Calculated properties

the first intermediate in the aqueous cleavage of the W-N bond of WO2(OH)-NHWO2OH (a cluster model of the oxidised surface of a nitride of W) by H3PO4, 3 further explicit waters, etchant at 1 mol/L, a path on which the metal first binds the new group; at this point: with the bond whole and a new group other than water on the metal by ωB97M-V/SMD//B3LYP-D4 -> W–N(leaving group) Wiberg bond index 0.47, q_IAO(central W) 2.04 e, IAO charge on the leaving N -0.94 e